Simulation summary

| formula | case | method | remark | result |
|---|---|---|---|---|
| monoclinic HfO₂ | Niᵢ defect, charge +2 | r2SCAN | such values missed their lab check | ΔEB(O 1s) relative to the perfect crystal (initial state, mean of 4 atoms 1.9 Å from the defect centre) 1.35 eV; ΔEB(O 1s) relative to the perfect crystal (initial state, mean of 2 atoms 2.7 Å from the defect centre) 0.41 eV; ΔEB(O 1s) relative to the perfect crystal (initial state, mean of 2 atoms 3.1 Å from the defect centre) 0.49 eV; initial-state O 1s core-level binding energy shift relative to the pristine crystal for an atom 3.4 Å from the defect center 0.41 eV; ΔEB(O 1s) relative to the perfect crystal (initial state, mean of 2 atoms 4.1 Å from the defect centre) 0.58 eV |
| low quartz (SiO₂) | N_O-Cuᵢ, charge 0 | r2SCAN | such values missed their lab check | ΔEB(O 1s) relative to the perfect crystal (initial state, mean of 2 atoms 2.6 Å from the defect centre) -0.26 eV; initial-state O 1s core-level binding energy shift relative to the pristine crystal for an atom 2.8 Å from the defect center 1.36 eV; initial-state O 1s core-level binding energy shift relative to the pristine crystal for an atom 3.0 Å from the defect center -0.36 eV; initial-state O 1s core-level binding energy shift relative to pristine bulk for an atom 3.1 Å from the defect center (3rd highest value among 3 inequivalent site types at that distance) -0.44 eV; initial-state ΔEB(O 1s) w.r.t. perfect crystal (one atom at r = 3.1 Å from defect center, 2nd highest value of 3 site types at this r) 0.33 eV; O 1s binding energy shift from the defect-free crystal in the initial-state approximation, for one atom 3.1 Å from the defect centre (highest value of 3 site types at this distance) 0.42 eV |